First-principles data

Task: estimate the HSE06 on r2SCAN geometries result for Si-substituted GaP (F-43m, 3.12% Si occupancy on the P site, 7.7×10²⁰ cm⁻³) (periodically repeated neutral dopants, lattice constants fixed at the undoped r2SCAN values, no SOC) (remark: not checked against measurements).
Answer: hole–dopant scattering potential (rms matrix element × cell volume) for states 0.58 Å⁻¹ apart and 0.27 eV from the band edge 100 eV Å³

Task: estimate the TASK on r2SCAN geometries result for indium-doped Si3Ge (P-4m2) containing 1.9×10²⁰ cm⁻³ of substitutional In_Si (0.521% of that sublattice) (ordered (non-random) alloy, ordered array of neutral dopants, site adjacent to 2 Si and 2 Ge atoms, undoped-host r2SCAN cell, site point group C2v, SOC off) (remark: not checked against measurements; another form is close in energy, and other methods may prefer it).
Answer: hole–dopant scattering potential (rms matrix element × cell volume) for states 0.40 Å⁻¹ apart and 0.08 eV from the band edge 380 eV Å³